Calculations on neutral Tl_K (site 1 of 2) in rhombohedral K2TlAsCl6 in R3, No. 146 (30-atom supercell, elemental reference states) with HSE06 (remark: doubtful: it includes the strain energy of another functional's geometry) yield an energy of formation of 2.06 eV.

With HSE06, we obtain for neutral V_Sb in tetragonal LiMnSb in P4/nmm, No. 129 (24-atom supercell, elemental reference states) (remark: doubtful: it includes the strain energy of another functional's geometry) an energy of formation of 3.41 eV.

With HSE06, we obtain for neutral V_Bi (8-fold site) in tetragonal Ba5Bi2O2 in P4/mmm, No. 123 (36-atom supercell, elemental reference states) (remark: doubtful: it includes the strain energy of another functional's geometry) an energy of formation of 3.55 eV.

With HSE06, we obtain for neutral V_Ru (site 1 of 2) in tetragonal Nb5Ru3 in P4/mmm, No. 123 (Ru-rich environment, 32 atoms per supercell) (remark: doubtful: it includes the strain energy of another functional's geometry) an energy of formation of 2.85 eV.

Calculations on neutral O_i in monoclinic K2SrCd2O4 in C2/m, No. 12 (27-atom supercell, elemental reference states) with MACE-MPA-0 (machine-learned potential) yield an energy of formation of 0.05 eV.

Calculations on a neutral Al-on-In antisite in InAl2BN4 in P-42m (32-atom cell, from the pure elements) with LDA yield an energy of formation of -3.65 eV.

Calculations on neutral Se_i in monoclinic Hf2Se3 in P2_1/m, No. 11 (Se-rich environment, 30 atoms per supercell) with rMS-RPBEl (remark: doubtful: it includes the strain energy of another functional's geometry) yield an energy of formation of 1.72 eV.

With r²SCAN, we obtain for neutral V_In in trigonal Hf3Rh2In3 in P31m, No. 157 (48-atom supercell, elemental reference states) an energy of formation of 2.27 eV.

Calculations on a neutral Sn vacancy in Hf6RhSn2 in P-62m (27-atom cell, from the pure elements) with BLYP (remark: doubtful: it includes the strain energy of another functional's geometry) yield an energy of formation of 1.94 eV.

Calculations on neutral C_i in triclinic Hf2Ta2C3 in P-1, No. 2 (35-atom supercell, elemental reference states) with rev-vdW-DF2 (remark: doubtful: it includes the strain energy of another functional's geometry) yield an energy of formation of -1.21 eV.

Calculations on neutral V_Br (site 1 of 2) in orthorhombic Rb4AuBr3 in Cmmm, No. 65 (32-atom supercell, elemental reference states) with GGA-PBEsol yield an energy of formation of 3.97 eV.

With HSE06, we obtain for neutral Pd_Ta in tetragonal Ta2Pd9Zn in P4/mmm, No. 123 (24-atom supercell, elemental reference states) (remark: doubtful: it includes the strain energy of another functional's geometry) an energy of formation of 1.96 eV.

Calculations on neutral Co_Mo (next to 2 Co, 8 Mo and 2 Pt) in tetragonal Mo6CoPt in P4/mmm, No. 123 (32-atom supercell, elemental reference states) with r²SCAN yield an energy of formation of -0.01 eV.

With r²SCAN, we obtain for neutral Co_Y in tetragonal YCoGe in P4/nmm, No. 129 (24-atom supercell, elemental reference states) an energy of formation of 2.51 eV.

Calculations on neutral V_Y (next to 3 As, 1 P and 2 Se) in rhombohedral Y8As4PSe3 in R-3m, No. 166 (32-atom supercell, elemental reference states) with r²SCAN yield an energy of formation of 3.42 eV.

With vdW-DF-cx, we obtain for a neutral Mg-on-Ru antisite in Mg2RuH6 in Fm-3m (72-atom cell, from the pure elements) (remark: doubtful: it includes the strain energy of another functional's geometry) an energy of formation of 3.64 eV.